Calculated properties

Formula & Symmetry & Case & Functional & Volume per atom [Å^3/atom] \\
\hline
Mg2PbSiAs4 & I-4 & - & DFT-HSE06 & 26 \\
trigonal ordered Cd₀.₈₇₅Zn₀.₁₂₅Te & P3m1 & - & PET-MAD-S 1.6 (machine-learned potential) & 34 \\
MgLa2O4 & Cmce & - & DFT-HSE06 & 14 \\
tetragonal Ag₂AuIn & P4/mmm & - & DFT-HSE06 & 19 \\
rhombohedral Ge₃C & R-3m & under biaxial strain of +1.6% in the (0001) plane & HISS & 17 \\
LaAu2Cd2 & Fmmm & - & r2SCAN+D3(BJ)-ATM & 23 \\
triclinic In₅SnSb₃Te & P1 & [010] axis strained uniaxially by -1.2% & DFT-PBEsol & 35 \\
ScCd2 & P6/mmm & - & DFT-PBEsol & 21 \\
Cd5SSe4 & I-4 & - & HISS & 28 \\
rhombohedral ordered GaP₀.₂Sb₀.₈ & R3m & - & DFT-PBEsol & 27 \\
NaZnAs & P63mc & - & PET-OMat-S (machine-learned potential) & 20 \\
rhombohedral CuGaSn₂O₆ & R3 & - & DFT-HSE06 & 11 \\